Calculations on Ru2IrAg (space group Pmm2) (+1% biaxial strain in the (001) plane, other dimensions held) with GGA-PBEsol yield an electronic density of states near the Fermi level (within about 0.4 eV) of 1.149 states/eV per atom, a total energy per atom referenced to zero strain of 5.126 meV atom⁻¹ and a ⟨σ_∥⟩ (tension positive) of 5.781 GPa.
Calculations on Co4NiSi10 (space group #71) (at 4 GPa) with LDA yield an electronic density of states near the Fermi level (within about 0.4 eV) of 0.277 states/eV per atom.
Calculations on WTiO4 (space group Pmmm) (-1.5% biaxial strain in the (100) plane) with vdW-DF2 yield an electronic density of states near the Fermi level (within about 0.4 eV) of 0.581 states/eV per atom, a total energy per atom referenced to zero strain of 5.091 meV atom⁻¹ and a ⟨σ_∥⟩ (tension positive) of -4.938 GPa.
Calculations on MgCo6Ge6 (space group #191) (+3% (0001) biaxial strain) with r²SCAN yield an electronic density of states near the Fermi level (within about 0.4 eV) of 0.441 states/eV per atom, a total energy per atom referenced to zero strain of 24.57 meV atom⁻¹ and a ⟨σ_∥⟩ (tension positive) of 9.536 GPa.
With GGA-PBEsol, we obtain for Nb3VO8 (space group #10) an electronic density of states near the Fermi level (within about 0.4 eV) of 0.507 states/eV per atom, an electron spin polarization in an energy window around E_F of 31.81 % and a maximum atom-resolved spin moment of 1.728 μ_B.
Calculations on W2Ti2S7Se (space group #8) with PBE+D3(BJ) yield an electronic density of states near the Fermi level (within about 0.4 eV) of 0.507 states/eV per atom.
Calculations on CoZn5O6 (space group Cm) with GGA-PBE (remark: not the ground state; doubtful) yield an electronic density of states near the Fermi level (within about 0.4 eV) of 0.098 states/eV per atom and an electron spin polarization in an energy window around E_F of -82.05 %.
With SCAN, we obtain for VO2 (space group Fm-3m) an electronic density of states near the Fermi level (within about 0.4 eV) of 0.631 states/eV per atom, an electron spin polarization in an energy window around E_F of 99.21 % and a maximum atom-resolved spin moment of 1.169 μ_B.
Calculations on LaNi2Zn (space group #194) (+3% biaxial (10-10) strain at constant perpendicular cell length) with GGA-PBEsol yield an electronic density of states near the Fermi level (within about 0.4 eV) of 0.707 states/eV per atom.
Calculations on LuFe6Ge3Si3 (space group #187) (spin-paired calculation) with AM05 (remark: doubtful) yield an electronic density of states near the Fermi level (within about 0.4 eV) of 1.260 states/eV per atom.
With vdW-DF-cx, we obtain for ZnC12 (space group #191) (at the lattice parameters of LiC12) an electronic density of states near the Fermi level (within about 0.4 eV) of 0.155 states/eV per atom.
Calculations on Ga3Al3N5P (space group #8) with PBE+D4 yield an electronic density of states near the Fermi level (within about 0.4 eV) of 0.018 states/eV per atom.
With GGA-PBE, we obtain for Ru3MnO8 (space group #12) (+3% biaxial (001) strain at constant perpendicular cell length) an electronic density of states near the Fermi level (within about 0.4 eV) of 0.632 states/eV per atom, an electron spin polarization in an energy window around E_F of 5.45 %, a maximum atom-resolved spin moment of 2.501 μ_B and a ⟨σ_∥⟩ (tension positive) of 14.37 GPa.
Calculations on HfTaAlC (space group #186) with r²SCAN yield an electronic density of states near the Fermi level (within about 0.4 eV) of 0.287 states/eV per atom.
With AM05, we obtain for Co7Ge4 (space group #187) an electronic density of states near the Fermi level (within about 0.4 eV) of 1.117 states/eV per atom, an electron spin polarization in an energy window around E_F of -22.45 % and a maximum atom-resolved spin moment of 0.830 μ_B.
Calculations on Ga3O4 (space group #227) (+1.6% uniaxial deformation along [001]) with r²SCAN yield an electronic density of states near the Fermi level (within about 0.4 eV) of 0.204 states/eV per atom, a total energy per atom referenced to zero strain of 1.201 meV atom⁻¹ and an applied uniaxial stress (σ > 0 for tension) of 2.208 GPa.
With GGA-PBEsol, we obtain for Cu5FeSe6 (space group #156) (-3% (0001) biaxial strain) an electronic density of states near the Fermi level (within about 0.4 eV) of 0.561 states/eV per atom, a maximum atom-resolved spin moment of 0.000 μ_B and a ⟨σ_∥⟩ (tension positive) of -3.629 GPa.
With LDA, we obtain for W2Nb2Se3Te5 (space group #156) (remark: doubtful) an electronic density of states near the Fermi level (within about 0.4 eV) of 0.470 states/eV per atom.
Calculations on Ti3C2Si (space group P63/mmc) (-0.75% biaxial strain in the (11-20) plane) with GGA-PBE yield an electronic density of states near the Fermi level (within about 0.4 eV) of 0.312 states/eV per atom, a total energy per atom referenced to zero strain of 1.767 meV atom⁻¹ and a ⟨σ_∥⟩ (tension positive) of -3.103 GPa.
Calculations on TiCrO4 (space group #31) with GGA-PBEsol yield an electronic density of states near the Fermi level (within about 0.4 eV) of 0.195 states/eV per atom, an electron spin polarization in an energy window around E_F of 99.77 % and a maximum atom-resolved spin moment of 1.633 μ_B.
With optB88-vdW, we obtain for La2Ru3Pt3B4 (space group P6/mmm) (-2% biaxial strain in the (10-10) plane) an electronic density of states near the Fermi level (within about 0.4 eV) of 0.434 states/eV per atom.
With r²SCAN, we obtain for Li7Sn2 (space group #65) (+1.5% uniaxial deformation along [010]) an electronic density of states near the Fermi level (within about 0.4 eV) of 0.141 states/eV per atom.
With r²SCAN+rVV10, we obtain for Ir2Al9 (space group #14) an electronic density of states near the Fermi level (within about 0.4 eV) of 0.208 states/eV per atom.
With LDA, we obtain for Cu6TeSe5 (space group #156) an electronic density of states near the Fermi level (within about 0.4 eV) of 0.352 states/eV per atom.